{"compound": "L12 Fe3Ga", "space_group": "Pm-3m, cubic", "method": "r2SCAN meta-GGA", "net magnetic moment μ [μB/atom]": 1.82}
{"compound": "Y3Ru2Ni", "space_group": "P4/mmm, tetragonal", "system": "neutral V_Ru defect, 24-atom supercell, referenced to the pure elements", "method": "rev-vdW-DF2", "remark": "doubtful: it includes the strain energy of another functional's geometry", "formation energy E_f [eV]": 0.66}
{"compound": "ZrNb2C2(100)", "space_group": "Immm, orthorhombic", "system": "thickness t = 9.7 Å", "method": "r2SCAN+SOC", "γ_surf [J/m²]": 3.22}
{"compound": "BaAgGaGe2(100)", "space_group": "I-4m2, tetragonal", "system": "thickness t = 4.6 Å", "method": "r2SCAN meta-GGA", "γ_surf [J/m²]": 0.71}